A Ga atom (neighbours O at 1.84, 1.85 and 1.89 Å; H at 1.58 Å; nearest metal Zn at 3.01 Å; 1.58 Å from the defect) at an O vacancy holding one H (charge -1; as H on metal; the missing O was bonded to 2 In and 1 Ga; nearest metals Ga at 2.0 Å, In at 2.6 Å, In at 2.9 Å, Ga at 2.9 Å and Zn at 3.3 Å) in amorphous InGaZnO$_{4}$ with a low mass density of 5.53 g cm⁻³ was studied in HSE06 on r2SCAN geometries (remark: such values missed their lab check; a learned potential made the glass; metals trap two of the electrons, and in HSE06 such forms are almost never as stable as charge +1; the sign means little, as η is near 1), where its ⁷¹Ga NMR quadrupolar coupling parameter C_Q equals -17.5 MHz and its electric field gradient asymmetry parameter equals 1.